Simulation summary

Compound; Symmetry; Case; Method; Remark; Resistivity–mean free path product in the basal plane [10⁻¹⁶ Ω m²]; ρλ along the c-axis [10⁻¹⁶ Ω m²]
ScTiPt2; P4/mmm, No. 123; -; DFT (PBEsol); -; 6.439; 18.00
ZrTaNb; I4mm, No. 107; -; DFT (r2SCAN); -; 6.375; 11.31
AgGa2Ge; P4/mmm, No. 123; constrained to the MgGa2Ge lattice; DFT (r2SCAN); doubtful: it relaxed to a cell whose proportions differ from the given one's by over 8%; 8.095; 7.259
TiVN; P4/mmm, No. 123; constrained to the TiTaN lattice; DFT (PBEsol); -; 18.58; 18.18